{"compound": "a-InGaZnO4 (cooling rate 270 K/ps)", "system": "Ga atom (bonded to 4 O; 3.33 Å from the defect) at an O vacancy holding one H (charge -1; as H on metal; the missing O was bonded to 2 In, 1 Ga and 1 Zn; nearest metals Zn at 1.8 Å, In at 1.8 Å, Ga at 1.9 Å, In at 2.7 Å and Ga at 3.3 Å)", "method": "r2SCAN", "remark": "not checked against measurements; a learned potential made the glass; it may ionize in a larger cell; metals trap two of the electrons, and in HSE06 such forms are almost never as stable as charge +1; includes a lasting rearrangement of the glass; without the cell's charged background, about 0.2 eV higher per unit of positive charge; with the core hole its sign may differ", "initial-state contribution to the Ga 1s binding energy shift from the average over Ga atoms in the defect-free film [eV]": -0.02, "Ga 1s binding energy shift without final-state effects, relative to the same atom in the absence of the defect [eV]": -0.04}
{"compound": "In-Ga-Zn oxide (amorphous, 5:1:6 metal atomic ratio)", "system": "Zn atom (bonded to 4 O at 1.91 to 2.10 Å) (the lower in coupling of 2 such), quenched sample no. 3, free of defects", "method": "r2SCAN", "remark": "such values missed their lab check; a learned potential made the glass", "nuclear quadrupole coupling constant C_Q of ⁶⁷Zn [MHz]": -21.5, "electric field gradient asymmetry parameter": 0.24}
{"compound": "gas-phase reaction Al(OtBu)3 + NH3 → Al(NH2)(OtBu)2 + tBuOH", "method": "transition-state theory on PBE0-D3(BJ)", "remark": "not checked against measurements; the saddle lies below the separated products; the reactants first form a complex; the barrier from the reactants' complex may be much higher", "log10(k′/s⁻¹), with k′ the pseudo-first-order rate constant at 100 Pa co-reactant and 200 °C": 4.2, "log10(k′/s⁻¹), with k′ the pseudo-first-order rate constant at 100 Pa co-reactant and 300 °C": 5.2, "log10(k′/s⁻¹), with k′ the pseudo-first-order rate constant at 100 Pa co-reactant and 400 °C": 5.6}
{"compound": "the reaction MoH2Cp2* + O* → MoH2(Cp)* + cyclo[CH(O)CHCHCHCH]* on Mo(110)", "method": "harmonic transition-state theory on RPBE//rev-vdW-DF2", "remark": "a lower minimum lies just before the saddle", "log10(k_f/s⁻¹) at 200 °C, per site at unit coverages": 2.8, "log10(k_f/s⁻¹) at 300 °C, per site at unit coverages": 4.7, "log10(k_f/s⁻¹) at 400 °C, per site at unit coverages": 6.0}
{"compound": "clean copper (111) surface", "system": "reaction [C5HF6O2]* + Ru(tmm)(CO)3 → [C5HF6O2]Ru(tmm)(CO)2* + CO (Ru(tmm)(CO)3 = tricarbonyl(trimethylenemethane)ruthenium) at a full inhibitor layer of hexafluoroacetylacetone (enol) (bound by Hhfac → C5HO2F6* + ½ H2; 2.7 per nm²), at a gas pressure of 10 Pa, in a 1.48 nm² simulation cell", "method": "transition-state theory on optB88-vdW//r²SCAN+rVV10", "remark": "not checked against measurements; an unconfirmed saddle; the separated products may be too high; with estimated vibrations", "log10 of the site-normalised net rate (s⁻¹) at 150 °C, parallel reactions not considered": -21.5, "log10 of the site-normalised net rate (s⁻¹) at 250 °C, parallel reactions not considered": -17.5, "log10 of the site-normalised net rate (s⁻¹) at 350 °C, parallel reactions not considered": -14.8}
{"compound": "SO2 + O⁻ channel of DEA to gaseous SO3", "method": "r²SCAN-D4//ωB97X-D3(BJ)", "remark": "not checked against measurements", "thermochemical onset at 0 K [eV]": 2.24}
{"compound": "Al on Zn's site with added H near the interface of amorphous HfO2 on amorphous InGaZn4O7", "system": "2.3 Å into the amorphous InGaZn4O7 from interface 1", "method": "r2SCAN", "remark": "one site in one model; not checked against measurements", "energy change on passivation, atoms exchanged with H2 molecules, Fermi level at midgap of amorphous InGaZn4O7 (negative if exothermic) [eV]": -1.15}
{"compound": "gaseous SiF(OH)", "system": "name: fluoro(hydroxo)silicon", "method": "ωB97M-V//ωB97X-D3(BJ)", "remark": "more diffuse functions might bind the anion more; the ion is at best metastable", "Si 3p AO contribution to the excess-electron MO (optimized anion) [%]": 83, "O 2p AO contribution to the excess-electron MO (optimized anion) [%]": 6, "proportion of the additional electron's orbital in the relaxed negative ion not described by the free atoms' occupied shells [%]": 8, "RMS orbital radius of the additional electron in the relaxed negative ion [Å]": 2.4}